Simulation summary

compound & method & average distance from Ca to its 6 nearest neighbors [angstrom] & average distance from Mg to its 6 nearest neighbors [angstrom] \\
\hline
double perovskite Ca2MgWO6 & r²SCAN & 2.445 & 2.070 \\